formula, system, functional, remark, result
TiO2 (amorphous), "reaction Ti-O + CH3OH → Ti-OCH3 + H-O of one molecule with one Ti-O bond, product structure, from one representative bond of length 1.96 Å between the attacked Ti (bound to 6 O) and the departing O (bound to 3 Ti, at 99° and 102° to the bond)", r2SCAN+rVV10, a learned potential made the glass; other bonds change too; the attacked bond doesn't fully break, r(Ti_attacked–O_leaving) 2.26 Å; Ti–O_mol distance at the attacked Ti 2.08 Å; separation between the incoming molecule's O and the transferred H 3.52 Å; distance between the leaving O and the transferred H 1.01 Å
SrTiO3 (amorphous), "reaction Ti-O + NH3 → Ti-NH2 + H-O of one molecule with one Ti-O bond, in the reacted configuration of a chosen 1.78 Å Ti–O bond whose attacked Ti is bonded to 4 O and whose leaving O is bonded to 1 Ti and 3 Sr at 99°, 108° and 133° to it", r2SCAN+rVV10, a learned potential made the glass; other bonds change too; the attacked bond doesn't fully break, r(Ti_attacked–O_leaving) 2.03 Å; Ti–N_mol distance at the attacked Ti 2.16 Å; separation between the incoming molecule's N and the transferred H 2.46 Å; distance between the leaving O and the transferred H 1.01 Å